We ran TM on Mo₃P (Pm-3n) (remark: doubtful) and found that its mean density of states in a window of roughly ±0.2 eV centred on E_F is 0.544 states/eV per atom.
We ran MACE-MPA-0 (machine-learned potential) on La₂RhSe (P4/mmm) and found that its c44 is 19.85 GPa, its ν (Hill average) is 0.326, its longitudinal sound speed in the polycrystalline material is 3.754 km/s, its isotropic aggregate V_S is 1.908 km/s and its Debye temperature derived from elastic moduli is 210.9 K.